DD-RSH-CAM gives a Pd dopant on an Al site (Pd(Al)) in aluminum nitride (AlN) a full width at half maximum of the emission band at 300 K for electron capture at charge 0 of 0.57 eV.
DFT-HSE06 gives the Ru interstitial (Ru(i)) in γ-indium monoselenide (remark: a lower state may be missing; this method missed its lab check on levels) a full width at half maximum of the emission band at 300 K for electron capture at charge +1 of 0.27 eV.
DD-RSH-CAM gives Pd on Hf's site in HfO2 in Pca21 a full width at half maximum of the emission band at 300 K for electron capture at charge -1 of 0.85 eV.
DD-RSH-CAM predicts that a Si dopant on a Ba site (Si(Ba)) in tetragonal perovskite BTO (remark: the perfect host is probably unstable at 0 K) has an emission FWHM at 300 K for hole capture in charge state +1 of 0.83 eV.